According to rVV10, Ge2Ga2Te5 (P-3m1) (on the lattice of Ge2Sb2Te5) (remark: doubtful) has a DOS within ~0.2 eV of E_F of 0.431 states/eV per atom. According to PBE, NbTaO₄ (No. 65) has a DOS within ~0.2 eV of E_F of 0.496 states/eV per atom. According to r²SCAN, TiHf₂N₃ (No. 139) (remark: doubtful) has a DOS within ~0.2 eV of E_F of 0.328 states/eV per atom. According to PW91, MoWTaN₃ (No. 146) has a DOS within ~0.2 eV of E_F of 0.504 states/eV per atom.